DFT results

We ran HSE06 on Li₂RuVO₆ (space group Pc) and found that its calculated bandgap energy is 1.7 eV.
We ran r2SCAN on Ba₂Sm₂Mn₄O₁₁ (space group Ibam) and found that its maximum altermagnetic splitting ΔE_max is 0.02 eV, its mean altermagnetic spin-splitting energy ⟨ΔE⟩ is 0.003 eV and its energy of the lowest non-altermagnetic order relative to the lowest altermagnetic order is 3.8 meV per magnetic atom.